tetragonal LuPb₂AsO₆ (P4/mmm) (at 20 gigapascals) was studied in DFT-PBEsol, where its volume equals 12.0 Å³/atom.